First-principles data

Within PBEsol ΔSCF on r2SCAN+rVV10 geometries, an N atom (bonded to 2 C and Hf; one of 3 alike) of intact adsorbed Hf(NEtMe)4 on hydroxyl-covered m-HfO₂(1̄11) with terminal OH at 2.3/nm², bridging OH at 2.3/nm² and H₂O at 2.3/nm² (surface coverage 0.76 nm⁻²) (remark: not checked against measurements; at best metastable, as a reacted form is lower; a bond of the surface opens) is found to have a N 1s core-electron binding energy (CEBE) relative to that of N with 2 C and one Hf as bonded neighbors in the free TEMAH molecule of -0.64 eV.
An N atom (in C6H18N3Ti; bonded to 2 C and Ti) of reacted Ti(NMe2)4 (split into C6H18N3Ti (on N and Si) and C2H6N (on Si)) on bare β-Si3N4(0001) (coverage 0.67 per nm²) was studied in r2SCAN ΔSCF on r2SCAN+rVV10 geometries (remark: not checked against measurements; the surface is metastable, as it has a lower form; other products may be lower), where its N 1s core-level shift with respect to N bound to 2 C and Ti in gaseous Ti(NMe2)4 equals 0.55 eV, its initial-state part of the N 1s shift (relative to N bonded to 2 C and Ti in gaseous Ti(NMe2)4) equals 1.90 eV and its final-state (screening) part of the N 1s shift (relative to N bonded to 2 C and Ti in gaseous Ti(NMe2)4) equals -1.35 eV.
An N atom (in H3N2; bonded to 2 H and N, and to Ti of the surface) of the adsorbed product of the step N2H4 → NHNH2* + H* (N2H4 dissociates at a bond to H) on clean (0001) surface of titanium (surface coverage 0.84 nm⁻²) was studied in RPBE ΔSCF on r2SCAN+rVV10 geometries (remark: not checked against measurements; the product may have lower forms), where its work-function-corrected N 1s BE shift (adsorbate-free surface Φ added) relative to N bonded to 2 H and N in gas-phase N₂H₄ equals -1.17 eV.
Within HSE06 ΔSCF on r2SCAN+rVV10 geometries, an N atom (in C6H16NSi; bonded to 2 C and Si, and to Al of the surface) of reacted SiH3(NiPr2) (split into C6H16NSi (on Al and N) and H (on Al)) on clean AlN(101̄0) slab (surface coverage 1.08 nm⁻²) (remark: not checked against measurements; other products may be lower) is found to have a N 1s XPS chemical shift vs. the N atom bonded to 2 C and Si in the free SiH₃(NiPr₂) molecule of 1.00 eV.
Within HSE06 ΔSCF on r2SCAN+rVV10 geometries, an N atom (in a molecule with no bond to the surface; bonded to 2 C) of intact adsorbed 1,2,4-triazole on surface-hydroxylated (0001) α-Al₂O₃ (areal density of bridging OH = 15.3 nm⁻²) (surface coverage 0.73 nm⁻²) (remark: not checked against measurements) is found to have a core-level N 1s binding-energy shift (relative to N bonded to 2 C in gaseous triazole) of -1.35 eV.
A Ga vacancy neighboring P substituting for N in GaN (charge -3, atom: N with 3 Ga at 1.84 to 1.85 Å, 2.2 Å from the defect) was studied in HSE06 ΔSCF on r2SCAN geometries (remark: such values missed their lab check), where its N 1s binding energy shift with respect to the pristine bulk equals -2.65 eV.
An N atom (in C8H23HfN4; bonded to 2 C and Hf; one of 2 alike) of the adsorbed product of the step O-Hf(NEtMe)3* + Me2NNH2 → O-Hf(NEtMe)2(NHNMe2)* + HNEtMe (earlier: Hf(NEtMe)4 binds at O-H and loses NEtMe as HNEtMe) on α-cristobalite SiO₂(101) surface with 4.9 single silanol groups per nm² (surface coverage 0.61 nm⁻²) was studied in PBEsol ΔSCF on r2SCAN+rVV10 geometries (remark: not checked against measurements; the product may have lower forms), where its N 1s core-electron binding energy (CEBE) relative to that of N with 2 C and one Hf as bonded neighbors in the free TEMAH molecule equals -0.14 eV.
Within r2SCAN ΔSCF on r2SCAN+rVV10 geometries, an N atom (in C7H11NZr; bonded to 2 C and Zr, and to Zr of the surface) of the adsorbed product of the step O-H* + O-Zr(C5H5)(NMe2)2* → (O)2Zr(C5H5)(NMe2)* + HNMe2 (earlier: ZrCp(NMe2)3 binds at O-H and loses NMe2 as HNMe2) on hydroxylated monoclinic ZrO2(-111), with 4.5 bridging OH per nm² (coverage 0.75 per nm²) (remark: not checked against measurements; the product may have lower forms) is found to have a N 1s chemical shift relative to N bonded to 2 C and Zr in gaseous cyclopentadienyltris(dimethylamido)zirconium, averaged over 3 such atoms of -0.24 eV, an initial-state part of the N 1s shift (relative to N bonded to 2 C and Zr in gaseous ZrCp(NMe2)3, a mean over 3 such atoms) of 0.78 eV and a final-state (screening) part of the N 1s shift (relative to N bonded to 2 C and Zr in gaseous ZrCp(NMe2)3, a mean over 3 such atoms) of -1.02 eV.
An N atom (bonded to 2 C and Hf; N-C 1.45 Å, N-Hf 2.06 Å) of intact adsorbed HfCp(NMe2)3 on F-covered Si(100)-p(2×1) with all dimers doubly occupied (one F per dimer Si) (surface coverage 0.85 nm⁻²) was studied in PBEsol ΔSCF on r2SCAN+rVV10 geometries (remark: not checked against measurements; partly dissociated, with a bond stretched by over 18%; at best metastable, as a reacted form is lower), where its core-level shift of N 1s, referenced to N bonded to 2 C and Hf in isolated HfCp(NMe2)3, mean of 3 such atoms equals 0.56 eV.
Within RPBE ΔSCF on r2SCAN+rVV10 geometries, an N atom (bonded to C and W, and to Cu of the surface) of intact adsorbed W(NtBu)2(NMe2)2 on bare Cu(111) (coverage 0.67 per nm²) (remark: not checked against measurements) is found to have a core-level N 1s binding-energy shift (relative to N bonded to C and W in gaseous W(NtBu)2(NMe2)2, after adding the adsorbate-free surface's work function) of 0.23 eV.
P substituting for Si neighboring P substituting for Si in Si₂N₂O (Cmc2₁, no. 36) (charge -2, atom: N with 1 P at 1.53 Å and 1 Si at 1.65 Å, 1.5 Å from the defect) was studied in r2SCAN ΔSCF (remark: such values missed their lab check), where its N 1s binding energy shift with respect to the pristine bulk equals -2.52 eV, its initial-state component of the nitrogen 1s XPS chemical shift, referenced to the defect-free host equals -2.51 eV and its screening contribution to the N 1s binding-energy shift with respect to the pristine crystal equals -0.01 eV.
Within r2SCAN ΔSCF on r2SCAN+rVV10 geometries, an N atom (bonded to 2 C and Si) of intact adsorbed SiH2(NEt2)2 on Ru(0001), with a quarter layer of O in hcp hollows (2×2) (coverage 0.57 per nm²) (remark: not checked against measurements; partly dissociated, with a bond stretched by over 18%; at best metastable, as a reacted form is lower; a bond of the surface opens) is found to have a core-level N 1s binding-energy shift (relative to N bonded to 2 C and Si in gaseous SiH2(NEt2)2, after adding the adsorbate-free surface's work function) of -0.21 eV, an initial-state part of the N 1s shift (relative to N bonded to 2 C and Si in gaseous SiH2(NEt2)2, after adding the adsorbate-free surface's work function) of 1.92 eV and a final-state (screening) part of the N 1s shift (relative to N bonded to 2 C and Si in gaseous SiH2(NEt2)2, after adding the adsorbate-free surface's work function) of -2.13 eV.